Simulation summary

1. Cu5 In1 Th1 (space group Pnma): r²SCAN average Bader volume of Th 21.6 Å^3, average Bader volume of Cu 13.9 Å^3, average Bader volume of In 19.5 Å^3
2. Ga16 Rh7 Ti6 (space group Fm$\bar{3}$m): r²SCAN average Bader volume of Ti 11.8 Å^3, average Bader volume of Rh 19.1 Å^3, average Bader volume of Ga 14.7 Å^3
3. Cu2 Se3 Si1 (space group Imm2): r²SCAN average Bader volume of Cu 14.9 Å^3, average Bader volume of Si 10.7 Å^3, average Bader volume of Se 27.9 Å^3
4. C6H12CuN2O8 (space group Fdd2): r2SCAN+rVV10 average Bader volume of N 16.2 Å^3, average Bader volume of H 3.5 Å^3, average Bader volume of Cu 9.3 Å^3, average Bader volume of C 6.2 Å^3, average Bader volume of O 15.6 Å^3